Formula, Theory, Shift in 2p binding energy of the Si atom on the right [eV]
surface of H3CO–Si–Si–CH3 dimers strained by +1%, "VASP (PBE, initial state)", 0.04
silicon dimer terminated by H2P– (left) and –F (right) at a strain of +0.5%, "VASP (PBE, half hole)", 1.11